Calculated properties

At the SevenNet-l3i5 (machine-learned potential) level, a sheet of Ga5InS2Se4 shows an energy of mixing from In3Se2S and Ga3Se2S as such sheets of 11.68 meV/atom.